## Ta$_4$Nb$_3$N$_7$ in P$\bar{6}$m2
PBEsol+DMFT results
max. long-lived d moment (PM state): 0.060 Bohr magnetons
highest instantaneous on-site magnetic moment of the d electrons: 1.574 Bohr magnetons

## Na$_2$NbVS$_4$ in P$\bar{6}$m2, neutral S vacancy (6-fold site), 32 atoms per supercell
PBEsol+DMFT results
max. long-lived d moment (PM state): 0.248 Bohr magnetons
highest instantaneous on-site magnetic moment of the d electrons: 1.889 Bohr magnetons

## YFeF$_6$ in Fm$\bar{3}$m, (0 0 1) slab, film 4.1 angstroms in thickness
PBEsol+DMFT results
max. long-lived d moment (PM state): 4.797 Bohr magnetons
highest instantaneous on-site magnetic moment of the d electrons: 4.816 Bohr magnetons

## Mg2VIn3S8 in R-3m, neutral V interstitial, 28-atom cell
PBEsol+DMFT results
max. long-lived d moment (PM state): 2.848 Bohr magnetons
highest instantaneous on-site magnetic moment of the d electrons: 3.011 Bohr magnetons

## Cs$_2$MnSnTe$_4$ in Fddd
PBEsol+DMFT results
max. long-lived d moment (PM state): 4.763 Bohr magnetons
highest instantaneous on-site magnetic moment of the d electrons: 4.789 Bohr magnetons

## RhNi3Se8 in P-3m1
PBEsol+DMFT results
max. long-lived d moment (PM state): 0.060 Bohr magnetons
highest instantaneous on-site magnetic moment of the d electrons: 1.206 Bohr magnetons
quasiparticle mass enhancement 1/Z: 1.116

## δ′-niobium mononitride in P6$_3$/mmc, F-for-N substitution, 25% F doping
PBEsol+DMFT results
max. long-lived d moment (PM state): 0.185 Bohr magnetons
highest instantaneous on-site magnetic moment of the d electrons: 1.662 Bohr magnetons

## Ti2CuAl3 in P63/mmc
PBEsol+DMFT results
max. long-lived d moment (PM state): 0.386 Bohr magnetons
highest instantaneous on-site magnetic moment of the d electrons: 1.686 Bohr magnetons
quasiparticle mass enhancement 1/Z: 1.308

## PbMn2O6 in P-31m, (11-20) surface, 9.8 Å film
PBEsol+DMFT results
remark: not the ground state
max. long-lived d moment (PM state): 2.753 Bohr magnetons
highest instantaneous on-site magnetic moment of the d electrons: 3.009 Bohr magnetons

## Mn3Si4 in I4/mmm, (001) surface, 9.2 Å film
PBEsol+DMFT results
max. long-lived d moment (PM state): 0.381 Bohr magnetons
highest instantaneous on-site magnetic moment of the d electrons: 1.839 Bohr magnetons
quasiparticle mass enhancement 1/Z: 1.390

## CrPt$_6$Au in P4/mmm, Ga-for-Au substitution, 1 in every 4 substituted
PBEsol+DMFT results
max. long-lived d moment (PM state): 3.449 Bohr magnetons
highest instantaneous on-site magnetic moment of the d electrons: 3.707 Bohr magnetons

## LaNiO$_2$ in P4/mmm
PBEsol+DMFT results
max. long-lived d moment (PM state): 0.819 Bohr magnetons
highest instantaneous on-site magnetic moment of the d electrons: 1.082 Bohr magnetons

## MgVO$_3$ in Cmcm
PBEsol+DMFT results
max. long-lived d moment (PM state): 1.015 Bohr magnetons
highest instantaneous on-site magnetic moment of the d electrons: 1.585 Bohr magnetons

## La4Ni3O8 in I4/mmm
PBEsol+DMFT results
max. long-lived d moment (PM state): 0.495 Bohr magnetons
highest instantaneous on-site magnetic moment of the d electrons: 1.063 Bohr magnetons

## WTiO$_4$ in I$\bar{4}$m2, F-for-O substitution (next to 2 Ti and 1 W), 25% F doping
PBEsol+DMFT results
max. long-lived d moment (PM state): 0.115 Bohr magnetons
highest instantaneous on-site magnetic moment of the d electrons: 1.292 Bohr magnetons

## Ag$_4$Co$_3$IrTe$_8$ in R$\bar{3}$m
PBEsol+DMFT results
max. long-lived d moment (PM state): 0.133 Bohr magnetons
highest instantaneous on-site magnetic moment of the d electrons: 1.314 Bohr magnetons
quasiparticle mass enhancement 1/Z: 1.159